RPBE on r²SCAN geometries gives Bi on Ti's site in TiSi2 (space group Fddd) (rich limits set by the pure elements or spontaneous vacancies, ignoring other compounds) (remark: not checked against measurements) a solution energy of Bi under Ti-rich conditions, relative to bulk Bi of 5.77 eV and a solution energy of Bi under Si-rich conditions, relative to bulk Bi of 4.22 eV.

DFT (LDA) predicts that Hf0.25Zr0.75O2 (polar orthorhombic Pca2₁) doped with Y on 6.25% of the cation sublattice and charge-balanced by vacancies on 1.56% of O sites (σ = 0, Zr23Hf7Y2O63 SQS (one configuration), monodomain, direction 1 = longest axis, direction 3 = +P defined from the fluorite structure) (remark: not checked against measurements) has an elastic constant C44 of 83 GPa, an elastic constant C55 of 83 GPa and an elastic constant C66 of 118 GPa.

HSE06 on r²SCAN geometries predicts that Fe interstitial at the vacancy-type Frank partial in cubic Si (space group Fd-3m) (Burgers vector 1/3⟨111⟩, line along ⟨110⟩, fault plane (111), core structure: 5/7 ring, with every atom fourfold, one defect per 15.4 Å of line) (remark: not checked against measurements) has an equilibrium charge state q at the dislocation core for E_F = E_VBM + E_g/2 of 1 e, a stable q (bulk site, E_F − E_V = E_g/2) of 1 e, a (+1/0) transition level above the bulk valence band maximum for the defect at the dislocation core of 0.59 eV and a bulk defect level (+1/0) above E_v of 0.75 eV.

r²SCAN+rVV10 predicts that the band of the Si-O stretch of OH bonded to Si (mixed with the motion of the slab's own bonds; the higher in wavenumber of 2 such; 2 modes per cell) at the reacting site before the step O-HfCl3* + HCOOH → O-HfCl2(O2CH)* + HCl (earlier: HfCl4 binds at O-H and loses Cl as HCl) on α-cristobalite SiO2(101) slab bearing 4.9 single silanols (≡Si-OH) per square nanometer of surface (1.6 nm² supercell) (remark: such values missed their lab check in r2SCAN+rVV10) has a harmonic band position averaged over modes with intensities as weights of 983 1/cm and a harmonic wavenumber ν̃ of the deuterated analogue (D instead of H) of 959 1/cm.

ωB97M-V/C-PCM//B3LYP-D4 predicts that neutral Si–Ge bond hydrolysis in Si(GeH3)(OH)F–GeH3 (SiGe cluster model) in water (3 additional explicit water molecules, pure water, associative mechanism) (remark: this method missed its lab check) has a Gibbs energy change ΔG for forming the prereaction complex from the separated reactants at 25 °C of 17.9 kJ/mol, a Gibbs free energy of the first transition state (Si-O bond formation and 2 H transfers) relative to the separated reactants at 25 °C of 66.3 kJ/mol, a free energy of intermediate 1 (adduct) at 25 °C with respect to the separated reactants of 65.0 kJ/mol, a free energy of the second transition state (Si–Ge bond breaking) relative to the isolated reactants at 25 °C of 78.4 kJ/mol, a relative Gibbs energy ΔG of INT2 (bond cleaved, incoming group bound to the central atom, 25 °C, separated reactants as zero) of 52.2 kJ/mol and a relative free energy of TS3 (2 H transfers, 25 °C, isolated reactants = 0) of 53.2 kJ/mol.

r²SCAN+rVV10//rev-vdW-DF2 predicts that SiH2I2* → SiHI2* + H* on the Si-terminated Mo3Si(110) surface with 3.0 CO/nm² preadsorbed (1.35 nm² surface supercell) (remark: the same calculation in rev-vdW-DF2 missed its lab check on clean surfaces' barriers; it may split as it lands) has a transition-state energy relative to the adsorbed reactant of 0.15 eV.

r²SCAN molecular dynamics gives the recoil ejection of S from the surface of clean Cu(111) + 6.1 S/nm² (4.769 eV primary knock-on atom S in the topmost position, 3 S–Cu bonds to the slab, directed along the normal toward vacuum, 0.66 nm² cell, 0 K, one simulation) a sphere-integrated magnetic moment on the S after 10.08 fs of 0.00 μ_B, a sphere-integrated magnetic moment on the S after 23.26 fs of 0.51 μ_B, a sphere-integrated magnetic moment on the S after 42.09 fs of 0.88 μ_B, a sphere-integrated magnetic moment on the S after 67.07 fs of 1.04 μ_B and a sphere-integrated magnetic moment on the S after 101.04 fs of 1.09 μ_B.

ωB97X-D3(BJ) predicts that the gas-phase insertion MoI4 + SiH2 → Mo(SiH2I)I3 (remark: the bond is only partly broken in the product) has a reaction entropy ΔS_r (298 K, 1 bar) of -143.1 J/(mol K) and a ZPE contribution to the enthalpy of reaction of 15.2 kJ/mol.

r²SCAN+rVV10 predicts that Zn/Zr co-substituted wurtzite GaN with cation-site fractions of 16.7% Zn and 16.7% Zr (ε = 0% (biaxial), (0001) film, Ga32Zn8Zr8N48 SQS supercell, collective wurtzite-to-wurtzite inversion via the layered-hexagonal geometry) has a saddle-point volume per cation site of 23.15 Å^3, a c/a ratio at the transition state of 1.534 and a calculated electronic band gap (at the transition state) of 1.81 eV.

hybrid DFT (HSE06) gives a defect pair of Ti replacing Si and a C interstitial in 4H-SiC (4H polytype, charge -1, spin 1/2, on the quasi-cubic site of Si, about Cs symmetry, nucleus: C with 1 C at 1.38 Å, 1 Si at 1.71 Å and 1 Ti at 1.91 Å, part of the defect and with the most spin) a smallest-magnitude principal value of the ¹³C hyperfine tensor of 0.85 MHz, a principal ¹³C hyperfine coupling constant of intermediate magnitude of -3.42 MHz, a ¹³C hyperfine tensor eigenvalue with the largest absolute value of 136 MHz and a core-polarization correction to the ¹³C Fermi-contact hyperfine coupling of -54.3 MHz.

hybrid DFT (HSE06) gives a defect pair of Si replacing Hf and an O interstitial in ferroelectric orthorhombic HfO2 (charge +1, spin 1/2, about C1 symmetry, nucleus: O with 1 O at 1.31 Å and 2 Hf at 2.25 to 2.26 Å, 1.31 Å from the atom with the most spin) (remark: the electron may be partly the host's own) a spin-up minus spin-down p occupation in the atom's PAW sphere of 0.240 electrons.

DFT (r2SCAN) gives an O atom (bonded to 1 In and 2 Ga; 3.09 Å from the defect) at an O vacancy (charge +2; the missing O was bonded to 3 Ga; nearest metals Ga at 1.7 Å, Ga at 2.3 Å, Ga at 2.3 Å, Ga at 3.4 Å and Ga at 3.6 Å) in non-crystalline In–Ga–Zn oxide with [In]:[Ga]:[Zn] = 1:4:1 (remark: not checked against measurements; a learned potential made the glass; without the cell's charged background, about 0.2 eV higher per unit of positive charge; with the core hole its sign may differ) an initial-state chemical shift of the O 1s binding energy from its mean in the defect-free film of 0.32 eV and an initial-state chemical shift of the O 1s XPS binding energy from the same atom's defect-free value of 0.11 eV.

r²SCAN with HSE06 band edges gives Re on Al's site in CuAu-ordered GaAlAs2 (space group P-4m2) (an ordered alloy) an E_ZPL (electron capture, initial charge +1) of 1.26 eV, a Franck-Condon shift d_FC for capture of an electron by a center of charge +1 of 0.09 eV and a PL FWHM (300 K, electron capture, initial charge +1) of 0.16 eV.

rev-vdW-DF2 predicts that the reaction Ti(NH3)CpCl* → Ti(NH2)CpCl* + H* on N/Ti-terminated TiN(100) (remark: this method puts whole depositions too far uphill) has a reaction energy at infinite separation of the adsorbed species of -0.64 eV.

hybrid DFT (HSE06) gives Sn replacing Al in alpha-Al2O3 (total magnetization (μB): 0 for q = +1, 1 for q = 0) (remark: one charge is never the lowest (negative U); such values missed their lab check) an E_rel (q = +1, from the q = 0 geometry) of 1.80 eV, a HR factor, q = +1, starting at the q = 0 geometry of 35, an effective mode energy in charge state +1, one-dimensional +1/0 configuration coordinate of 44 meV, an E_rel (q = 0, from the q = +1 geometry) of 1.77 eV, a HR factor, q = 0, starting at the q = +1 geometry of 35 and an effective mode energy in charge state 0, one-dimensional +1/0 configuration coordinate of 44 meV.

r²SCAN with half a core hole gives an O atom (neighbours Ga at 1.86 Å (which has 5 O), Ga at 1.89 Å (5 O), In at 2.16 Å (5 O)) in amorphous InGaZnO4 (defect-free, quenched sample 6, 1 eV broadening, energy scale calibrated to ZnO's measured peak) (remark: such values missed their lab check; a learned potential made the glass) an E_onset (O K-edge, σ = 0.25 Mb) of 532.00 eV, a centre of gravity of the oxygen K-edge X-ray absorption spectrum over 528–548 eV of 539.19 eV, a photon energy of the 1st of 3 absorption maxima at the oxygen K edge of 534.4 eV, an O K-edge NEXAFS peak energy (2nd peak out of 3) of 538.6 eV and an energy of the 3rd of 3 peaks in the O K-edge XAS spectrum of 540.8 eV.

DFT-PBEsol predicts that the band of the Mo-O stretch of O bonded to Mo and Rh (one mode per cell) at the reacting site after the step MoO2Cl* → MoO2* + Cl* (earlier: MoO2Cl2 dissociates at its bond to Cl) on bare (111)-oriented Rh (1.0 nm² supercell) (remark: not checked against measurements; the product may have lower forms) has an integrated IR absorption intensity per cell, polarised along the surface normal of 0.0 km/mol.

DFT (r2SCAN) predicts that Ca replacing Zr in ordered Hf0.5Zr0.5O2 (space group P-1) (atomically ordered alloy) has a r_min(Ca–O), charge state q = 0 of 2.20 Å, a distance of the Ca atom from the lattice site, charge 0 of 0.19 Å, a r_min(Ca–O), charge state q = -1 of 2.20 Å and a distance of the Ca atom from the lattice site, charge -1 of 0.12 Å.

r²SCAN-D4//ωB97X-D3(BJ) predicts that gaseous MnCp(CO)(NCMe) (name: (acetonitrile)(carbonyl)(cyclopentadienyl)manganese) (remark: not checked against measurements; a ground state's spin is unsure) has a VDE of the rearranged anion of 1.83 eV.

RPBE + harmonic transition-state theory on rescaled rev-vdW-DF2 geometries and vibrations gives outward N diffusion at TiSi(210) (Si/Ti termination) (axes b < c < a, the most weakly bound atom of an adsorbed layer of 10.3 N atoms/nm² (10 per cell), with the others left on the surface, from its most stable site 2.15 to 4.3 Å deep to that up to 2.15 Å deep) (remark: not checked against measurements; the layer reconstructs the surface, and other reconstructions may be lower) a log₁₀[k(200 °C)/s⁻¹] of 1.2, a log₁₀[k(300 °C)/s⁻¹] of 3.3 and a log₁₀[k(400 °C)/s⁻¹] of 4.7.

spin-polarized r²SCAN+rVV10 on geometries relaxed without spin predicts that a hexagonal wurtzite GaN(0001) slab between the V-terminated (111) surfaces of two VN electrodes shorted together (single-domain model, film thickness of 8 cation planes, VN (rock salt) epitaxially strained to the film) (remark: the same calculation in HSE06 missed its lab check; an interface reacted; carriers spilled into the film in r2SCAN+rVV10, so barriers and fields reflect a pinned band edge, not the interface; in GaN, electron barriers came out too high and hole barriers too low) has an electron Schottky barrier height with polarization pointing away from the interface of -0.73 eV, an n-type Schottky barrier with polarisation pointing towards the interface of 1.46 eV, a hole barrier Φ_h at the interface with negative bound polarization charge of 3.01 eV and an E_F − E_V at the interface that the polarisation points towards of 0.81 eV.

DFT (r2SCAN) gives iridium interstitial in amorphous WO3 (charge state +1, E_F at midgap, averaged over the lowest-energy site of each cell) (remark: not checked against measurements; a learned potential made the glass; charge or spin leaves the guest in some cells; an electronic state is unsure) a dissolution energy relative to bulk Ir of 0.64 eV and a solution energy with a gas-phase Ir atom as reference of -6.46 eV.

hybrid DFT (HSE06) predicts that Hf0.5Zr0.5O2 (polar orthorhombic Pca2₁) doped with Ag on 6.25% of the cation sublattice and charge-balanced by vacancies on 4.69% of O sites (stress-free, Hf15Zr15Ag2O61 SQS supercell, one configuration) (remark: not checked against measurements) has a Hill-averaged bulk modulus of 187 GPa and a shear modulus (Voigt–Reuss–Hill average) of 81 GPa.

r²SCAN+rVV10//rev-vdW-DF2 gives the reaction of ZrF4(g) with 4 SiHCl3(g) and 4 H2(g) to give ZrSi2(s), 2 SiF2(g) and 12 HCl(g) (remark: this method missed its lab check, putting depositions too far uphill) a reaction energy without zero-point or thermal corrections of 12.62 eV, a free energy change of the reaction at 200 °C, 1 bar of each gas of 9.05 eV, a free energy change of the reaction at 300 °C, 1 bar of each gas of 8.33 eV and a free energy change of the reaction at 400 °C, 1 bar of each gas of 7.62 eV.

DFT (r2SCAN) gives an In atom (bonded to 5 O; to 6 O without the defect; 2.36 Å from the defect) at an O vacancy (charge 0; the missing O was bonded to 2 In and 2 Zn; nearest metals Zn at 1.4 Å, Zn at 1.5 Å, In at 2.4 Å, In at 2.6 Å and Zn at 3.6 Å) in non-crystalline In–Ga–Zn oxide with [In]:[Ga]:[Zn] = 3:1:1 (remark: not checked against measurements; a learned potential made the glass; with the core hole its sign may differ) an initial-state chemical shift of the In 1s binding energy from its mean in the defect-free film of 0.20 eV and an initial-state chemical shift of the In 1s XPS binding energy from the same atom's defect-free value of 0.35 eV.

rev-vdW-DF2 predicts that an ordered monolayer of the thiol C18H38S (R-SH → RS* + H*, R = octadecyl, H* on a surface anion) on unmodified MgO (100) surface (molecular coverage 3.79 nm⁻², 1 per periodic cell) (remark: not checked against measurements; protons moved, so the layer isn't quite the equation's product) has an energy change per molecule on reaction of the gas with the uncoated surface (negative if energy is released) of -1.93 eV and a grafting energy per unit area from the vapour onto the ungrafted surface (negative = favourable) of -7.3 eV/nm².

DFT (r2SCAN) predicts that vacancy-assisted Cr migration in trigonal V2N (space group P-31m) (V-site substitutional–vacancy pair, vacancy also on the V site) (remark: this method missed its lab check) has a diffusion activation energy at constant vacancy concentration of 2.25 eV.

hybrid DFT (HSE06) gives a defect pair of B replacing Al and a N interstitial in wurtzite AlN (space group P63mc) (charge 0, spin 1/2, about Cs symmetry, nucleus: Al with 5 N at 1.86 to 2.28 Å, 2.28 Å from the atom with the most spin, mean of 2 alike) a ²⁷Al nuclear quadrupole coupling constant (NQCC) of 9.43 MHz, a quadrupole asymmetry parameter of 0.41, a spin density integrated over the atom's Voronoi cell of 0.018 electrons, a N_s↑ − N_s↓ in the atom's PAW sphere of 0.002 electrons, a spin-up minus spin-down p occupation in the atom's PAW sphere of 0.002 electrons and a d contribution to the site's PAW-sphere spin magnetisation of 0.007 electrons.

DFT (r2SCAN) gives one impact of a neutral 25 eV Kr atom on substrate-free single-layer h-BN (incident along the normal, aimed at a point 0.1 Å from the highest B atom, on a line that passes 0.10 Å from B at the top and 1.38 Å from N at the top, slab at 0 K, at the moment of the greatest force on the projectile) (remark: not checked against measurements; one trajectory, not a mean) a potential energy referenced to the undisturbed surface and a distant projectile of 9.91 eV.

DFT (r2SCAN) gives a Zn atom (bonded to 4 O; 3.84 Å from the defect) (the higher in shift of 2 such) at an O vacancy holding one H (charge -1; as H on metal; the missing O was bonded to 1 Ga and 2 Zn; nearest metals Ga at 1.5 Å, Zn at 1.5 Å, Zn at 1.9 Å, Zn at 3.1 Å and Zn at 3.2 Å) in amorphous Ga-Zn-O with Ga:Zn = 1:5 (remark: not checked against measurements; a learned potential made the glass; it may ionize in a larger cell; metals trap two of the electrons, and in HSE06 such forms are almost never as stable as charge +1; without the cell's charged background, about 0.2 eV higher per unit of positive charge; with the core hole its sign may differ) an initial-state chemical shift of the Zn 1s binding energy from its mean in the defect-free film of -0.19 eV and an initial-state chemical shift of the Zn 1s XPS binding energy from the same atom's defect-free value of -0.17 eV.

optB88-vdW//rev-vdW-DF2 gives the reaction SiI* + H* → HI* + Si* on Si-terminated NiSi2(111) precovered with 15.6 Si per nm² (1.15 nm² surface supercell) (remark: not checked against measurements; the surface itself rearranges; an adsorbed state may be short-lived) a reaction energy at infinite separation of the adsorbed species of 1.35 eV.

PBE0-D3(BJ)/SMD//B3LYP-D4 gives Cd–S bond cleavage in Cd(OH)(H2O)2-SH (a cluster model of CdS) by HF in aqueous solution (pathway with the entering group first bound to the metal, at 1 M etchant with 3 more explicit waters) (remark: this method missed its lab check; the change with temperature is unreliable; the metal has fewer neighbors than in many solids, so may react far more easily than its film; the metal may hold too few waters; ωB97M-V's barriers on metals are below measured ones) a log₁₀(k_TST/s⁻¹) per bond (80 °C, [etchant] = 1 M) of 2.7.